{"formula": "Cu8GaMg3", "sg": "R3m, No. 160", "xc": "r2SCAN meta-GGA", "⟨q_Bader⟩(Mg) [e]": 1.58, "⟨q_Bader⟩(Cu) [e]": -0.58, "⟨q_Bader⟩(Ga) [e]": -0.10}
{"formula": "CuLa2Ni3Sn4", "sg": "P-4m2, No. 115", "xc": "r2SCAN meta-GGA", "average volume per atom [Å³ per atom]": 20.5}
{"formula": "Ag2Ca3Ge4", "sg": "C2/m, No. 12", "xc": "r2SCAN meta-GGA", "average Bader volume per Ca atom [Å3]": 14.5, "average Bader volume per Ag atom [Å3]": 23.3, "average Bader volume per Ge atom [Å3]": 27.3}
{"formula": "HfMgNa2S4", "sg": "P2/m, No. 10", "xc": "r2SCAN meta-GGA", "hole effective mass along the b axis [m_0]": 0.67, "hole effective mass along [100] [m_0]": 1.1, "m_h* (⊥ ab plane) [m_0]": 6.6}
{"formula": "Be13Th", "sg": "Fm-3c, No. 226", "xc": "r2SCAN meta-GGA", "DOS at the Fermi level (SOC included) [per eV per atom]": 0.17}
{"formula": "NbTc2Zr", "sg": "P4/mmm, No. 123", "xc": "r2SCAN meta-GGA", "number of 4d electrons per zirconium atom in filled states": 3.0, "occupied Zr 4d band center relative to the Fermi level [eV]": -2.12, "number of 4d electrons per niobium atom in filled states": 4.1, "occupied Nb 4d band center relative to the Fermi level [eV]": -2.53, "number of 4d electrons per technetium atom in filled states": 6.2, "occupied Tc 4d band center relative to the Fermi level [eV]": -2.04}
{"formula": "Ga3RuZr3", "sg": "C2/m, No. 12", "xc": "r2SCAN meta-GGA", "DOS at the Fermi level [per eV per atom]": 0.65}
{"formula": "O6Sn2Ti", "sg": "P4_2/mnm, No. 136", "xc": "r2SCAN shifted to the HSE06 gap", "long-wavelength refractive index": 2.08, "ion-clamped dielectric constant": 4.32, "real part of the complex refractive index at 589 nm": 2.13, "zero-frequency electronic birefringence Δn(0)": 0.118, "birefringence Δn at 589 nm": 0.123, "V-number": 27}